First-principles data

compound & space group & method & states at the Fermi level [per eV per atom] \\
\hline
hexagonal La$_3$RhAl$_3$Ge$_2$ & P$\bar{6}$2m & r²SCAN & 0.30 \\